DFT results

Task: estimate the DFT-r2SCAN result for Mg2NiS2O2 (Cmmm).
Answer: mean distance from S to its 4 nearest neighbours 2.499 Å

Q: What does DFT-r2SCAN give for CuHg2GaTeS3 (Cm)?
A: The mean distance from S to its 4 nearest neighbours is 2.461 Å and the mean distance from Te to its 4 nearest neighbours is 2.685 Å.